Within ωB97M-V//r²SCAN+rVV10, the reaction O-Zr(NMe2)3* + H → O-Zr(NMe2)2* + HNMe2 (ligand's removal by a hydrogen atom; following O-H* + Zr(NMe2)4 → O-Zr(NMe2)3* + HNMe2; the grafted Zr is bonded to one O and one OH of the surface) on α-cristobalite SiO2(101) with 4.9 single silanols per nm² (1.63 nm² cell) (remark: not checked against measurements; a lower path may exist; an electron probably moves on adsorption; the surface has already gained unpaired spins) is found to have an energy barrier measured from the adsorbed state of 0.03 eV.
The reaction Cl* + H* → HCl(g) (recombinative desorption; both atoms leave one Ge atom) with both atoms from the first of two neighbouring top atoms that aren't dimerised (GeH-Cl and GeH-H) on otherwise H-covered Si(001) with a (2×1) reconstruction (2.36 nm² slab cell) was studied in HSE06-D3(BJ)//r²SCAN+rVV10 (remark: r2SCAN+rVV10 missed its lab check on barriers), where its energy barrier equals 1.99 eV and its backward barrier from the adsorbed products equals 0.77 eV.